PtNiCu2 (space group I-4m2), neutral Pt vacancy, 32-atom cell by DFT (r2SCAN) -> DOS within ~0.4 eV of E_F 0.717 states/eV per atom, electron spin polarization in an energy window around E_F -50.11 %, total spin moment per cell 6.754 μ_B, largest atomic spin magnetic moment 0.727 μ_B
rock-salt MgSe (space group Fm-3m, no. 225), tellurium on the magnesium site, 1 in 27 by LC-ωPBE -> calculated largest E_g near the Fermi energy 6.098 eV, calculated energy gap between occupied and unoccupied states 6.098 eV [measured: undoped MgSe (zinc blende, F-43m): band gap = 4.05 eV (300 K)]
IrCo2Al4 (space group Cmmm) by DFT (PBEsol) -> K_0 173 GPa
(1 0 0)-oriented CoYGe2 surface (space group Cmcm, no. 63), 8.2 Å film by SG4 (remark: doubtful: it includes the strain energy of another functional's geometry) -> specific surface energy 1.6 J m⁻²
K3OBr (space group P4/mbm), neutral Br vacancy, 30-atom cell, from the pure elements by optPBE-vdW (remark: doubtful: it includes the strain energy of another functional's geometry) -> ΔE_f 4.6 eV
NbTi4CN4 (space group R3m, no. 160), neutral nitrogen vacancy defect (site 2 of 4), 40-atom cell, from the pure elements by DFT (r2SCAN) -> ΔE_f 2.9 eV
TiNi3Zn2 (space group P-3m1), (10-10) surface, 7.1 Å film by DFT (PBEsol) -> specific surface energy 2.2 J m⁻²
sanmartinite (WZnO4), molybdenum on the tungsten site, 1 in 4 by hybrid DFT (HSE06) -> calculated largest E_g near the Fermi energy 4.209 eV, calculated energy gap between occupied and unoccupied states 4.209 eV
CuCo6Ti5 (space group C2/m, no. 12) by DFT (PBEsol) -> DOS within ~0.4 eV of E_F 0.920 states/eV per atom
ZrTiTe4 (space group P2/m), Ag substituting for Zr, 1 in 4 by hybrid DFT (HSE06) -> DOS within ~0.4 eV of E_F 0.315 states/eV per atom
GdAlH6 (space group R-3m) by DFT (r2SCAN) -> magnetic moment 0.9 μB/atom
Hf3Zr5N8 (space group R-3m), Bi substituting for Zr (site 3 of 3), 1 in 10 by SOGGA -> DOS within ~0.4 eV of E_F 0.324 states/eV per atom